Calculated properties

1. V2Fe4BeSi (space group P4/mmm): DFT-PBE volume 10.7 Å³/atom